Simulation summary

At the ωB97M-V/SMD//B3LYP-D4 level, the third transition state in the aqueous cleavage of the Si-N bond of SiCl(OH)2-NHSiH3 (a cluster model of nitride with leftover Cl) by H2F3⁻ (3 further explicit waters, etchant at 1 mol/L, associative path; at this point: Si-N breaks) shows a Wiberg bond index of the Si–N bond to the leaving group of 0.20, a partial charge on the central Si from IAO population analysis of 1.79 e and an IAO charge on the leaving N of -0.98 e.

According to rev-vdW-DF2, the dissociation of adsorbed Hacac into adsorbed acac and H on Rh(100) (Hacac: acetylacetone (enol), acac: acetylacetonate) (remark: this method missed its lab check) has an intrinsic activation energy of the surface step, from the adsorbed reactant of 0.92 eV and an apparent activation barrier, referenced to the gas-phase reactant of -1.21 eV.

At the transition-state theory on RPBE//r2SCAN+rVV10 level, the reaction O-H* + AlMe3 → O-AlMe2* + CH4 (first ligand exchange) on monoclinic HfO2(-111) surface, hydroxylated to 2.3 terminal OH nm⁻² and 2.3 bridging OH nm⁻², with 2.3 H2O nm⁻² (surface cell area 1.31 nm²) (remark: r2SCAN+rVV10 missed its lab check on barriers; other bonds change too) shows a log10[k(100 °C)/s⁻¹], starting from the adsorbed state of 11.5 and a log10[k(200 °C)/s⁻¹], starting from the adsorbed state of 11.9.

According to TASK, an O vacancy in the near-interface region of amorphous Al2O3 on a single WSe2 layer (a-Al2O3 side, 2.5 Å from interface 2, site with 3 Al nearest neighbors) (remark: one site in one model; not converged with the cell's size; a lower structure may be missing; the same calculation in HSE06 missed its lab check) has a (+2/0) charge transition level above the VBM of monolayer WSe2 of 0.40 eV.

According to r2SCAN+rVV10, BF3 adsorbed on low-cristobalite SiO2(101) with a surface F density of 4.9 nm⁻² (undissociated, 0.61 molecules/nm²) has a net Bader charge of the adsorbate of -0.01 e and an adsorption-induced vacuum level shift of 0.01 eV.

At the harmonic transition-state theory on rev-vdW-DF2 level, the reaction Mo(C6H6)(CO)3* → Mo(cyclo[CCHCHCHCHCH])(CO)3* + H* on Mo(110) (remark: this method missed its lab check on barriers; an adsorbate's ring lies on the surface, and has nearly left its metal; it probably has a faster way to split) shows a 300 °C reverse rate constant per site at unit coverages, log10(k/s⁻¹) of 1.7.

At the r2SCAN meta-GGA level, a Ga atom (bonded to 4 O; 3.96 Å from the defect) at an O vacancy (charge +2; the missing O was bonded to 1 In and 2 Ga; nearest metals Ga at 2.4 Å, In at 2.5 Å, Ga at 2.5 Å, Zn at 2.9 Å and Zn at 3.3 Å) in amorphous multicomponent oxide with In, Ga and Zn cations in a mole ratio of 1:3:2 (remark: not checked against measurements; a learned potential made the glass; without the cell's charged background, about 0.2 eV higher per unit of positive charge; with the core hole its sign may differ) shows a Ga 1s BE shift (initial state only) vs. mean Ga BE of the defect-free film of -0.22 eV and a change in the atom's initial-state Ga 1s binding energy on introducing the defect of -0.27 eV.

According to HSE06 hybrid DFT, V_O+NH near the interface of amorphous HfO2 on amorphous SiO2 (0.3 Å from interface 1 on the amorphous HfO2 side) (remark: one site in one model; this method missed its lab check) has a 14N isotropic hyperfine interaction at the main spin-bearing atom, charge state +1 of 29.2 MHz.